Calculated properties

## ZnO (P63mc), wurtzite structure, in uniaxial strain normal to (10-10), lateral lattice held
RPBE results
true axial stress σ_t under 14.2% tensile strain: 17.8 GPa
true axial stress σ_t under 14.6% tensile strain: 17.7 GPa
true axial stress σ_t under 15% tensile strain: 17.1 GPa

## Cu (Fm-3m), ordered alloy with P on 1 of 16 Cu sites, neutral Cu15P cell of symmetry Im-3m, in tension along [110], other stresses relaxed
DFT (PBEsol) results
true axial stress σ_t under 8.8% tensile strain: 4.48 GPa
true axial stress σ_t under 10% tensile strain: 4.08 GPa

## NbAl3 (I4/mmm), D022 structure, in uniaxial strain normal to (110), lateral lattice held
DFT (r2SCAN) results
true axial stress σ_t under 18% tensile strain: 27.6 GPa
true axial stress σ_t under 21% tensile strain: 28.3 GPa
true axial stress σ_t under 24% tensile strain: 28.3 GPa
true axial stress σ_t under 27% tensile strain: 27.7 GPa

## NiGe (Pnma), MnP-type structure, axes b < a < c, in tension along [100], other stresses relaxed
RPBE results
true axial stress σ_t under 1% tensile strain: 0.91 GPa
true axial stress σ_t under 2.5% tensile strain: 1.57 GPa
true axial stress σ_t under 5% tensile strain: 3.38 GPa
true axial stress σ_t under 7.5% tensile strain: 4.79 GPa
true axial stress σ_t under 10% tensile strain: 5.61 GPa
true axial stress σ_t under 12.5% tensile strain: 6.65 GPa